Calculated properties

HfIrCu4 in F-43m, Ta substituting for Hf, 1 in 4; DFT-r2SCAN; density of states within about 0.4 eV of the Fermi level 0.542 states/eV per atom
LaPtIn3 in I4mm; DFT-r2SCAN; density of states within about 0.4 eV of the Fermi level 0.434 states/eV per atom
Zr2PdNiCu2Ga2 in P-4m2, tetragonal, neutral vacant copper site (8-fold site), simulation box of 32 atoms; DFT-r2SCAN; density of states within about 0.4 eV of the Fermi level 0.434 states/eV per atom
Fe3Co5 in P4mm, tetragonal, substitutional gallium impurity at the cobalt site (site 1 of 5), 1 out of 20; r2SCAN+rVV10; density of states within about 0.4 eV of the Fermi level 0.673 states/eV per atom; spin polarisation near the Fermi level -59.94 %; net spin moment of the cell 69.66 μB; largest spin moment on one atom 3.037 μB
TiHf2NbC4 in P2/m, monoclinic, neutral hafnium-on-niobium antisite defect, simulation box of 32 atoms; r2SCAN+SOC; density of states within about 0.4 eV of the Fermi level 0.192 states/eV per atom
bcc niobium metal; rSCAN; density of states within about 0.4 eV of the Fermi level 1.398 states/eV per atom
Y2BiO2 in I4/mmm, tetragonal, substitutional carbon impurity at the oxygen site, 1 out of 10; DFT (LDA); density of states within about 0.4 eV of the Fermi level 0.309 states/eV per atom
ordered Zr0.5Ti0.5Au3 in C2/m, monoclinic, neutral titanium-on-gold antisite defect (next to 8 Au, 2 Ti and 2 Zr), simulation box of 32 atoms; r2SCAN+SOC; density of states within about 0.4 eV of the Fermi level 0.670 states/eV per atom
D022 tantalum trialuminide in I4/mmm, tetragonal, substitutional zinc impurity at the tantalum site, 1 out of 9; DFT-PBEsol; density of states within about 0.4 eV of the Fermi level 0.242 states/eV per atom
V6MnIn in Pm-3, cubic, neutral vacant indium site, simulation box of 32 atoms; DFT-HSE06; density of states within about 0.4 eV of the Fermi level 0.849 states/eV per atom
h-ditungsten trinitride, substitutional arsenic impurity at the nitrogen site (3-fold site), 1 out of 24; rVV10; density of states within about 0.4 eV of the Fermi level 0.359 states/eV per atom
Co2NiCu3 in P3m1, trigonal, substitutional iron impurity at the copper site (site 1 of 6), 5.56% Fe doping; r2SCAN+rVV10; density of states within about 0.4 eV of the Fermi level 0.695 states/eV per atom; spin polarisation near the Fermi level -55.87 %; net spin moment of the cell 28.13 μB; largest spin moment on one atom 3.043 μB
Fe4Co2SiGe in P-4m2; DFT-r2SCAN; density of states within about 0.4 eV of the Fermi level 0.579 states/eV per atom; spin polarisation near the Fermi level -27.91 %; largest spin moment on one atom 2.880 μB; energy of mixing from Fe2CoGe and Fe2CoSi in the F-43m structure 4.337 meV/atom
ordered Ba0.5Ca0.5Au5 in Pmmm, orthorhombic, neutral gold interstitial, simulation box of 24 atoms; rMS-RPBEl; density of states within about 0.4 eV of the Fermi level 0.336 states/eV per atom
Nb2CN in P63/mmc, P substituting for C, 1 in 8; DFT-HSE06; density of states within about 0.4 eV of the Fermi level 0.332 states/eV per atom
Ni4CuIn in F-43m, cubic, neutral interstitial nitrogen, simulation box of 24 atoms; DFT-r2SCAN (remark: not the ground state; doubtful); density of states within about 0.4 eV of the Fermi level 0.910 states/eV per atom
W2TiVO8 in Imm2, orthorhombic, neutral vacant oxygen site (site 2 of 4), simulation box of 36 atoms; DFT-HSE06; density of states within about 0.4 eV of the Fermi level 0.097 states/eV per atom; spin polarisation near the Fermi level -14.50 %; net spin moment of the cell 3 μB; largest spin moment on one atom 1.547 μB
TaMo3S4Te4 in Pm, monoclinic, substitutional iodine impurity at the tellurium site (site 3 of 4), 1 out of 8; vdW-DF2; density of states within about 0.4 eV of the Fermi level 0.255 states/eV per atom
BaScAu in P4/nmm, tetragonal, substitutional zirconium impurity at the scandium site, 1 out of 8; HSE12s; density of states within about 0.4 eV of the Fermi level 1.112 states/eV per atom
BaGa2Ge2 in P-3m1, trigonal, substitutional copper impurity at the germanium site, 25% Cu doping; DFT-HSE06; density of states within about 0.4 eV of the Fermi level 0.316 states/eV per atom
Al3Se4 in C2/m, monoclinic; r2SCAN+D3(BJ); density of states within about 0.4 eV of the Fermi level 0.177 states/eV per atom
Ti2PtGe2 in P4/mbm; HSE12s; density of states within about 0.4 eV of the Fermi level 0.449 states/eV per atom
Ag7Cu2 in C2/m, monoclinic; DFT-PBEsol; density of states within about 0.4 eV of the Fermi level 0.291 states/eV per atom
Hf7TiC6N2 in Cm, monoclinic; HSE03; density of states within about 0.4 eV of the Fermi level 0.126 states/eV per atom
Hf3Sc3Ru4Ga2 in I4/mmm; r2SCAN+SOC; density of states within about 0.4 eV of the Fermi level 0.279 states/eV per atom; energy of mixing from Sc3Ru2Ga and Hf3Ru2Ga in the P4/mmm structure -60.80 meV/atom
VTaO4 in I41md; DFT-PBEsol; density of states within about 0.4 eV of the Fermi level 0.355 states/eV per atom; spin polarisation near the Fermi level 94.01 %; largest spin moment on one atom 1.496 μB
orthorhombic perovskite CaVO3; DFT-r2SCAN; density of states within about 0.4 eV of the Fermi level 0.399 states/eV per atom
CaPdSn2 in Cmcm; DFT-r2SCAN; density of states within about 0.4 eV of the Fermi level 0.331 states/eV per atom
TiTaNbRh in F-43m, cubic, substitutional zirconium impurity at the tantalum site, 1 out of 8; DFT-PBEsol; density of states within about 0.4 eV of the Fermi level 0.878 states/eV per atom
TaNb2WS8 in Imm2, orthorhombic, neutral tantalum-on-niobium antisite defect, simulation box of 24 atoms; r2SCAN+D3(BJ) (remark: doubtful: the cells may differ in a second way, such as a distortion that only some of them made, so their differences needn't come from the stated change); density of states within about 0.4 eV of the Fermi level 0.495 states/eV per atom
W3CrB4 in P1, triclinic, substitutional selenium impurity at the boron site (site 4 of 4), 1 out of 16; DFT-PBEsol; density of states within about 0.4 eV of the Fermi level 0.451 states/eV per atom
TiNb15 in Pm-3m, cubic, neutral vacant niobium site (site 3 of 4), simulation box of 32 atoms; DFT-PBEsol; density of states within about 0.4 eV of the Fermi level 1.245 states/eV per atom